Calculated properties

[BLYP] Fe₂YbGe₂ (I4/mmm, #139), ferromagnetic (001) planes stacked antiferromagnetically (remark: 4f moments left out): maximum site-projected spin moment = 1.693 Bohr magnetons
[AM05] Hf3In2 (R-3m), at 2 GPa: volume = 20.8 Å^3/atom